First-principles data

| formula | functional | remark | result |
|---|---|---|---|
| a single F adatom on Ru(10-10) | transition-state theory on PBEsol | the same calculation in r2SCAN+rVV10 missed its lab check on barriers | rate per path of hopping in the easiest direction (25 °C) 6.5e+10 s⁻¹; rate per path of hopping in the easiest direction (100 °C) 1.6e+11 s⁻¹ |
| single Nb atom adsorbed on Cu(110) | transition-state theory on RPBE with r²SCAN+rVV10's prefactor | the same calculation in r2SCAN+rVV10 missed its lab check on barriers; the adatom is metastable, as it's lower once it enters or rearranges the surface; functionals disagree on its spin; only a scale, as the barrier is under 3 kT | rate per path of hopping in the easiest direction (400 °C) 1.5e+11 s⁻¹ |